Relaxed structures from a DFT study of the reaction BCl3(g) + H* → BCl2* + HCl(g) (exchange with a surface group; the two bonds swap partners) at a surface Sn atom next to Ge on H-covered Ge(001)-2×1

They can include metastable forms and reference structures, such as a clean host or a free molecule. Learned potentials proposed many of the starting structures, and made any amorphous part.

A slab (BCl3Ge111H48Sn), relaxed in r2SCAN+rVV10 with the first 64 atoms held:
164
Lattice="16.001 0 0 0 16.001 0 0 0 27.5" pbc="T T F"
H 2 0.829 6
H 6 0.829 6
H 10.001 0.829 6
H 14.001 0.829 6
H 2 3.171 6
H 6 3.171 6
H 10.001 3.171 6
H 14.001 3.171 6
H 2 4.829 6
H 6 4.829 6
H 10.001 4.829 6
H 14.001 4.829 6
H 2 7.171 6
H 6 7.171 6
H 10.001 7.171 6
H 14.001 7.171 6
H 2 8.83 6
H 6 8.83 6
H 10.001 8.83 6
H 14.001 8.83 6
H 2 11.172 6
H 6 11.172 6
H 10.001 11.172 6
H 14.001 11.172 6
H 2 12.83 6
H 6 12.83 6
H 10.001 12.83 6
H 14.001 12.83 6
H 2 15.172 6
H 6 15.172 6
H 10.001 15.172 6
H 14.001 15.172 6
Ge 2 2 7
Ge 6 2 7
Ge 10.001 2 7
Ge 14.001 2 7
Ge 2 6 7
Ge 6 6 7
Ge 10.001 6 7
Ge 14.001 6 7
Ge 2 10.001 7
Ge 6 10.001 7
Ge 10.001 10.001 7
Ge 14.001 10.001 7
Ge 2 14.001 7
Ge 6 14.001 7
Ge 10.001 14.001 7
Ge 14.001 14.001 7
Ge 0 2 8.414
Ge 4 2 8.414
Ge 8.001 2 8.414
Ge 12.001 2 8.414
Ge 0 6 8.414
Ge 4 6 8.414
Ge 8.001 6 8.414
Ge 12.001 6 8.414
Ge 0 10.001 8.414
Ge 4 10.001 8.414
Ge 8.001 10.001 8.414
Ge 12.001 10.001 8.414
Ge 0 14.001 8.414
Ge 4 14.001 8.414
Ge 8.001 14.001 8.414
Ge 12.001 14.001 8.414
Ge 4.032 0 9.822
Ge 7.968 0 9.823
Ge 12.037 0 9.819
Ge 15.974 0 9.821
Ge 4.026 3.998 9.818
Ge 7.968 4.003 9.828
Ge 12.032 4 9.82
Ge 15.975 3.998 9.818
Ge 4.03 8 9.827
Ge 7.965 8.001 9.828
Ge 12.028 8 9.829
Ge 15.971 8.001 9.823
Ge 4.026 12.003 9.818
Ge 7.968 11.998 9.828
Ge 12.032 12.001 9.82
Ge 15.975 12.003 9.818
Ge 10.005 0 11.14
Ge 2.002 0 11.152
Ge 2.001 4.001 11.151
Ge 10.004 4.003 11.154
Ge 1.999 8.001 11.155
Ge 9.993 8 11.163
Ge 2.001 12 11.151
Ge 10.004 11.997 11.155
Ge 5.998 0 11.322
Ge 14.005 0 11.316
Ge 5.989 3.994 11.316
Ge 14.005 3.99 11.305
Ge 6 8 11.333
Ge 14.001 8 11.32
Ge 5.989 12.007 11.316
Ge 14.005 12.011 11.305
Ge 2.003 2.001 12.513
Ge 10.006 1.996 12.508
Ge 2.002 5.998 12.517
Ge 9.998 6.002 12.536
Ge 2.002 10.002 12.517
Ge 9.998 9.998 12.536
Ge 2.003 14 12.514
Ge 10.006 14.005 12.508
Ge 5.996 1.998 12.787
Ge 14.009 1.998 12.776
Ge 5.96 5.987 12.783
Ge 14.013 5.982 12.76
Ge 5.96 10.014 12.783
Ge 14.013 10.018 12.76
Ge 5.996 14.003 12.787
Ge 14.008 14.003 12.776
Ge 0.12 2 14.071
Ge 3.879 2.003 14.08
Ge 8.123 1.976 14.063
Ge 11.891 1.994 14.063
Ge 8.07 5.873 14.064
Ge 0.111 5.992 14.061
Ge 3.863 6.007 14.103
Ge 11.914 5.976 14.067
Ge 0.111 10.008 14.061
Ge 3.863 9.993 14.104
Ge 11.915 10.024 14.068
Ge 8.07 10.128 14.064
Ge 0.12 14 14.071
Ge 3.879 13.997 14.08
Ge 8.123 14.025 14.064
Ge 11.891 14.006 14.063
Ge 0.75 0 15.333
Ge 3.246 0 15.337
Ge 8.763 0 15.333
Ge 11.256 -0.001 15.332
Ge 0.746 4 15.334
Ge 11.261 3.985 15.338
Ge 0.716 8 15.312
Sn 8.821 8 15.344
Ge 0.746 12.001 15.335
Ge 11.261 12.016 15.338
Ge 8.768 3.935 15.354
Ge 3.241 3.998 15.35
Ge 3.203 8 15.36
Ge 11.485 8 15.37
Ge 3.242 12.002 15.351
Ge 8.768 12.066 15.354
H 0.158 7.999 16.745
H 0.209 0 16.772
H 3.779 0 16.779
H 8.221 0 16.772
H 11.798 0 16.771
H 0.195 4 16.77
H 3.772 3.993 16.792
H 8.225 3.952 16.788
H 11.802 3.985 16.777
H 3.66 8 16.817
H 12.079 7.999 16.786
H 0.195 11.999 16.771
H 3.772 12.01 16.792
H 8.225 12.047 16.788
H 11.801 12.018 16.777
H 8.166 7.998 17.094
Cl 6.15 6.466 17.295
Cl 6.152 9.532 17.298
B 7.008 7.998 17.794
Cl 7.646 7.996 19.475

A slab (BCl3Ge111H48Sn), relaxed in r2SCAN+rVV10 with the first 64 atoms held:
164
Lattice="16.001 0 0 0 16.001 0 0 0 27.5" pbc="T T F"
H 2 0.829 6
H 6 0.829 6
H 10.001 0.829 6
H 14.001 0.829 6
H 2 3.171 6
H 6 3.171 6
H 10.001 3.171 6
H 14.001 3.171 6
H 2 4.829 6
H 6 4.829 6
H 10.001 4.829 6
H 14.001 4.829 6
H 2 7.171 6
H 6 7.171 6
H 10.001 7.171 6
H 14.001 7.171 6
H 2 8.83 6
H 6 8.83 6
H 10.001 8.83 6
H 14.001 8.83 6
H 2 11.172 6
H 6 11.172 6
H 10.001 11.172 6
H 14.001 11.172 6
H 2 12.83 6
H 6 12.83 6
H 10.001 12.83 6
H 14.001 12.83 6
H 2 15.172 6
H 6 15.172 6
H 10.001 15.172 6
H 14.001 15.172 6
Ge 2 2 7
Ge 6 2 7
Ge 10.001 2 7
Ge 14.001 2 7
Ge 2 6 7
Ge 6 6 7
Ge 10.001 6 7
Ge 14.001 6 7
Ge 2 10.001 7
Ge 6 10.001 7
Ge 10.001 10.001 7
Ge 14.001 10.001 7
Ge 2 14.001 7
Ge 6 14.001 7
Ge 10.001 14.001 7
Ge 14.001 14.001 7
Ge 0 2 8.414
Ge 4 2 8.414
Ge 8.001 2 8.414
Ge 12.001 2 8.414
Ge 0 6 8.414
Ge 4 6 8.414
Ge 8.001 6 8.414
Ge 12.001 6 8.414
Ge 0 10.001 8.414
Ge 4 10.001 8.414
Ge 8.001 10.001 8.414
Ge 12.001 10.001 8.414
Ge 0 14.001 8.414
Ge 4 14.001 8.414
Ge 8.001 14.001 8.414
Ge 12.001 14.001 8.414
Ge 4.03 0 9.821
Ge 7.969 0 9.822
Ge 12.04 -0.001 9.818
Ge 15.973 0 9.822
Ge 4.026 3.998 9.818
Ge 7.971 4.003 9.827
Ge 12.034 4.001 9.822
Ge 15.973 4 9.821
Ge 4.03 7.999 9.826
Ge 7.967 8 9.827
Ge 12.027 7.999 9.831
Ge 15.968 8 9.824
Ge 4.023 12.004 9.815
Ge 7.971 11.999 9.825
Ge 12.033 12 9.821
Ge 15.972 12.003 9.818
Ge 1.998 12.003 11.149
Ge 10.009 15.999 11.136
Ge 2.002 0.002 11.151
Ge 2.001 4.002 11.153
Ge 10.007 4.003 11.156
Ge 1.998 7.998 11.153
Ge 9.992 7.992 11.167
Ge 10.004 11.996 11.155
Ge 5.997 0.001 11.317
Ge 14.005 0.001 11.319
Ge 5.991 3.992 11.312
Ge 14.005 3.995 11.315
Ge 6.002 7.996 11.328
Ge 13.999 7.998 11.327
Ge 5.988 12.015 11.304
Ge 14.006 12.008 11.312
Ge 2.004 2.002 12.515
Ge 10.012 1.993 12.502
Ge 2.003 6 12.52
Ge 9.996 5.997 12.547
Ge 1.994 10.003 12.51
Ge 10.004 9.994 12.534
Ge 2.002 14.002 12.514
Ge 10.006 14.004 12.507
Ge 5.997 1.996 12.78
Ge 14.006 1.999 12.782
Ge 5.969 5.982 12.781
Ge 14.008 5.987 12.781
Ge 5.96 10.021 12.758
Ge 14.011 10.014 12.771
Ge 5.996 14.005 12.781
Ge 14.007 14.003 12.78
Ge 8.126 1.977 14.045
Ge 8.063 10.132 14.041
Ge 0.121 2.002 14.073
Ge 3.883 2.004 14.078
Ge 11.888 1.999 14.069
Ge 8.068 5.864 14.077
Ge 0.118 5.997 14.074
Ge 3.872 6.002 14.096
Ge 11.903 5.978 14.091
Ge 0.116 10.005 14.071
Ge 3.866 10.002 14.077
Ge 11.91 10.016 14.079
Ge 0.121 14.003 14.074
Ge 3.881 14.002 14.077
Ge 8.121 14.031 14.06
Ge 11.888 14.007 14.066
Ge 0.753 0.002 15.335
Ge 3.249 0.002 15.336
Ge 8.758 0.007 15.326
Ge 11.251 0.002 15.332
Ge 0.753 3.999 15.34
Ge 0.744 8.003 15.329
Ge 3.239 8.007 15.349
Sn 8.794 8.005 15.348
Ge 0.751 12.003 15.336
Ge 3.247 12.003 15.34
Ge 11.255 12.015 15.338
Ge 8.761 12.065 15.339
Ge 8.754 3.917 15.362
Ge 3.249 3.998 15.351
Ge 11.246 3.981 15.356
Ge 11.456 8.004 15.392
H 0.214 0.001 16.775
H 3.784 0 16.778
H 8.21 0.009 16.762
H 8.184 3.88 16.779
H 0.206 3.996 16.777
H 3.785 3.994 16.79
H 11.79 3.972 16.793
H 0.198 8.006 16.766
H 3.755 8.028 16.792
H 12.043 8.01 16.809
H 0.209 12.001 16.775
H 3.79 11.991 16.779
H 8.207 12.031 16.771
H 11.782 12.018 16.782
H 11.789 15.999 16.773
H 8.038 8.093 17.051
Cl 6.285 6.281 17.38
B 7.696 7.235 18.039
Cl 9.193 6.239 18.346
Cl 7.271 8.408 19.336

A slab (BCl3Ge111H48Sn), relaxed in r2SCAN+rVV10 with the first 64 atoms held:
164
Lattice="16.001 0 0 0 16.001 0 0 0 27.5" pbc="T T F"
H 2 0.829 6
H 6 0.829 6
H 10.001 0.829 6
H 14.001 0.829 6
H 2 3.171 6
H 6 3.171 6
H 10.001 3.171 6
H 14.001 3.171 6
H 2 4.829 6
H 6 4.829 6
H 10.001 4.829 6
H 14.001 4.829 6
H 2 7.171 6
H 6 7.171 6
H 10.001 7.171 6
H 14.001 7.171 6
H 2 8.83 6
H 6 8.83 6
H 10.001 8.83 6
H 14.001 8.83 6
H 2 11.172 6
H 6 11.172 6
H 10.001 11.172 6
H 14.001 11.172 6
H 2 12.83 6
H 6 12.83 6
H 10.001 12.83 6
H 14.001 12.83 6
H 2 15.172 6
H 6 15.172 6
H 10.001 15.172 6
H 14.001 15.172 6
Ge 2 2 7
Ge 6 2 7
Ge 10.001 2 7
Ge 14.001 2 7
Ge 2 6 7
Ge 6 6 7
Ge 10.001 6 7
Ge 14.001 6 7
Ge 2 10.001 7
Ge 6 10.001 7
Ge 10.001 10.001 7
Ge 14.001 10.001 7
Ge 2 14.001 7
Ge 6 14.001 7
Ge 10.001 14.001 7
Ge 14.001 14.001 7
Ge 0 2 8.414
Ge 4 2 8.414
Ge 8.001 2 8.414
Ge 12.001 2 8.414
Ge 0 6 8.414
Ge 4 6 8.414
Ge 8.001 6 8.414
Ge 12.001 6 8.414
Ge 0 10.001 8.414
Ge 4 10.001 8.414
Ge 8.001 10.001 8.414
Ge 12.001 10.001 8.414
Ge 0 14.001 8.414
Ge 4 14.001 8.414
Ge 8.001 14.001 8.414
Ge 12.001 14.001 8.414
Ge 4.031 0 9.821
Ge 7.971 0 9.823
Ge 12.038 0 9.819
Ge 15.971 0 9.823
Ge 4.025 3.997 9.816
Ge 7.972 4.002 9.825
Ge 12.034 4.001 9.822
Ge 15.972 3.998 9.819
Ge 4.03 8 9.826
Ge 7.969 8.001 9.826
Ge 12.027 8 9.832
Ge 15.966 8.001 9.823
Ge 4.025 12.004 9.816
Ge 7.972 11.999 9.825
Ge 12.034 12 9.823
Ge 15.972 12.003 9.819
Ge 10.008 0 11.142
Ge 1.999 3.999 11.15
Ge 1.999 12.002 11.15
Ge 2.001 0 11.15
Ge 10.005 4.003 11.156
Ge 1.997 8 11.151
Ge 9.992 8 11.17
Ge 10.005 11.997 11.156
Ge 5.999 0 11.318
Ge 14.003 0 11.321
Ge 5.991 3.986 11.306
Ge 14.007 3.993 11.314
Ge 6.003 8 11.325
Ge 13.999 8 11.327
Ge 5.991 12.015 11.306
Ge 14.007 12.008 11.314
Ge 2.001 1.999 12.513
Ge 10.008 1.996 12.509
Ge 1.996 5.999 12.512
Ge 10.002 6 12.542
Ge 1.996 10.002 12.512
Ge 10.003 10.001 12.542
Ge 2.001 14.001 12.514
Ge 10.008 14.005 12.509
Ge 5.999 1.996 12.782
Ge 14.003 1.999 12.783
Ge 5.968 5.979 12.764
Ge 14.01 5.986 12.776
Ge 5.968 10.021 12.764
Ge 14.01 10.014 12.776
Ge 5.999 14.005 12.782
Ge 14.003 14.002 12.783
Ge 0.12 2 14.073
Ge 3.882 1.999 14.075
Ge 8.123 1.976 14.06
Ge 11.886 2 14.074
Ge 8.066 5.865 14.059
Ge 0.119 5.997 14.074
Ge 3.871 5.996 14.076
Ge 11.909 5.983 14.086
Ge 0.119 10.004 14.074
Ge 3.871 10.004 14.077
Ge 11.91 10.017 14.087
Ge 8.066 10.135 14.059
Ge 0.12 14.001 14.073
Ge 3.882 14 14.075
Ge 8.123 14.025 14.06
Ge 11.886 14.001 14.074
Ge 0.753 0 15.335
Ge 3.248 0 15.336
Ge 8.758 0 15.33
Ge 11.252 0 15.335
Ge 0.752 3.998 15.337
Ge 3.247 3.997 15.34
Ge 0.752 8 15.333
Ge 3.25 8 15.338
Sn 8.806 8 15.345
Ge 0.752 12.003 15.338
Ge 3.247 12.003 15.341
Ge 8.758 3.93 15.358
Ge 11.252 3.989 15.355
Ge 11.461 8 15.39
Ge 11.252 12.012 15.355
Ge 8.759 12.07 15.358
H 0.214 -0.001 16.775
H 3.785 0 16.777
H 8.211 -0.001 16.766
H 11.788 0 16.775
H 8.19 3.94 16.782
H 0.211 3.998 16.776
H 3.789 4.005 16.778
H 11.788 3.983 16.795
H 0.213 7.999 16.773
H 3.789 8 16.777
H 12.045 7.999 16.803
H 0.211 12.002 16.777
H 3.789 11.996 16.779
H 11.788 12.02 16.794
H 8.191 12.06 16.782
H 8.065 8 17.047
B 8.567 8.001 18.307
Cl 9.549 6.47 18.434
Cl 9.549 9.533 18.434
Cl 7.02 8.001 19.228

A slab (BCl2Ge111H47Sn), relaxed in r2SCAN+rVV10 with the first 64 atoms held:
162
Lattice="16.001 0 0 0 16.001 0 0 0 27.5" pbc="T T F"
H 2 0.829 6
H 6 0.829 6
H 10.001 0.829 6
H 14.001 0.829 6
H 2 3.171 6
H 6 3.171 6
H 10.001 3.171 6
H 14.001 3.171 6
H 2 4.829 6
H 6 4.829 6
H 10.001 4.829 6
H 14.001 4.829 6
H 2 7.171 6
H 6 7.171 6
H 10.001 7.171 6
H 14.001 7.171 6
H 2 8.83 6
H 6 8.83 6
H 10.001 8.83 6
H 14.001 8.83 6
H 2 11.172 6
H 6 11.172 6
H 10.001 11.172 6
H 14.001 11.172 6
H 2 12.83 6
H 6 12.83 6
H 10.001 12.83 6
H 14.001 12.83 6
H 2 15.172 6
H 6 15.172 6
H 10.001 15.172 6
H 14.001 15.172 6
Ge 2 2 7
Ge 6 2 7
Ge 10.001 2 7
Ge 14.001 2 7
Ge 2 6 7
Ge 6 6 7
Ge 10.001 6 7
Ge 14.001 6 7
Ge 2 10.001 7
Ge 6 10.001 7
Ge 10.001 10.001 7
Ge 14.001 10.001 7
Ge 2 14.001 7
Ge 6 14.001 7
Ge 10.001 14.001 7
Ge 14.001 14.001 7
Ge 0 2 8.414
Ge 4 2 8.414
Ge 8.001 2 8.414
Ge 12.001 2 8.414
Ge 0 6 8.414
Ge 4 6 8.414
Ge 8.001 6 8.414
Ge 12.001 6 8.414
Ge 0 10.001 8.414
Ge 4 10.001 8.414
Ge 8.001 10.001 8.414
Ge 12.001 10.001 8.414
Ge 0 14.001 8.414
Ge 4 14.001 8.414
Ge 8.001 14.001 8.414
Ge 12.001 14.001 8.414
Ge 4.031 0 9.821
Ge 7.969 0 9.822
Ge 12.036 0 9.82
Ge 15.971 0 9.822
Ge 4.028 3.998 9.818
Ge 7.973 4.001 9.825
Ge 12.032 4 9.822
Ge 15.971 4 9.821
Ge 4.032 8.001 9.825
Ge 7.969 8.001 9.825
Ge 12.028 8.001 9.828
Ge 15.968 8.001 9.823
Ge 4.029 12.002 9.819
Ge 7.973 12 9.825
Ge 12.032 12 9.822
Ge 15.972 12.002 9.82
Ge 2.001 0.001 11.149
Ge 10.004 0.001 11.142
Ge 2 4.001 11.15
Ge 1.999 8 11.15
Ge 2 12.002 11.148
Ge 10.005 4.007 11.156
Ge 9.995 7.999 11.16
Ge 10.004 11.994 11.157
Ge 5.998 0 11.317
Ge 14.003 0.001 11.319
Ge 5.994 3.993 11.31
Ge 14.003 3.998 11.315
Ge 6.002 7.999 11.325
Ge 13.999 8.001 11.323
Ge 5.997 12.006 11.313
Ge 14.004 12.006 11.314
Ge 2.001 2.001 12.513
Ge 10.004 1.998 12.507
Ge 2 6.001 12.514
Ge 9.997 6.004 12.532
Ge 1.998 10.002 12.511
Ge 10.003 9.994 12.533
Ge 2.001 14.002 12.512
Ge 10.005 14.004 12.507
Ge 5.999 1.997 12.779
Ge 14.003 2.001 12.781
Ge 5.986 5.985 12.771
Ge 14.001 5.993 12.779
Ge 5.988 10.012 12.776
Ge 14.005 10.01 12.776
Ge 5.999 14.003 12.78
Ge 14.003 14.002 12.78
Ge 0.119 2.001 14.071
Ge 3.883 2.001 14.072
Ge 8.12 1.98 14.063
Ge 11.884 2.001 14.068
Ge 8.089 5.933 14.059
Ge 0.116 5.999 14.07
Ge 3.88 5.999 14.077
Ge 11.893 6 14.081
Ge 0.117 10.004 14.07
Ge 3.878 10.004 14.073
Ge 11.898 10.009 14.079
Ge 8.097 10.069 14.067
Ge 0.119 14.002 14.071
Ge 3.883 14.002 14.072
Ge 8.121 14.022 14.061
Ge 11.886 14.004 14.069
Ge 0.752 0.001 15.332
Ge 3.248 0.001 15.333
Ge 8.758 0 15.331
Ge 11.252 0.002 15.332
Ge 0.752 4.001 15.334
Ge 3.248 4 15.336
Ge 8.747 3.962 15.326
Ge 11.244 3.996 15.334
Ge 0.748 8.001 15.327
Ge 3.244 8.003 15.333
Ge 0.751 12.002 15.333
Ge 3.247 12.003 15.334
Ge 8.752 12.044 15.331
Ge 11.248 12.01 15.336
Ge 11.384 8.008 15.386
Sn 8.714 7.989 15.539
H 0.216 0 16.774
H 3.784 0.001 16.775
H 8.215 -0.001 16.77
H 11.789 0.002 16.773
H 0.214 4 16.775
H 3.785 4.001 16.778
H 8.21 3.977 16.767
H 11.772 3.989 16.779
H 0.212 8.002 16.77
H 3.765 8.012 16.78
H 12.061 8.006 16.768
H 0.215 12.001 16.774
H 3.784 12.002 16.776
H 8.209 12.036 16.769
H 11.78 12.015 16.78
B 7.815 7.971 17.605
Cl 6.512 6.866 17.968
Cl 8.377 9.065 18.843
